First-principles data

According to r²SCAN+rVV10, Rb2Ce2Te5 [Cmce] has a mean atoms-in-molecules (AIM) charge on Rb of 0.78 e, a mean atoms-in-molecules (AIM) charge on Ce of 1.66 e and a mean atoms-in-molecules (AIM) charge on Te of -0.98 e.